DFT results

r²SCAN+rVV10 run on rhombohedral lithium hexachloroiridate(IV) (Li₂IrCl₆) (space group R-3, rhombohedral), S-for-Cl substitution (S_Cl), with 16.7% sulfur finished: cell length a = 6.155 Å, c = 16.98 Å, mean distance between the dopant and its 3 nearest neighbours = 2.619 Å, relative change in mean atomic volume = 1.615 %
DFT-PBEsol run on tetragonal WMo₉ (space group P4/mmm, tetragonal) finished: computed energy gap = 0.00 eV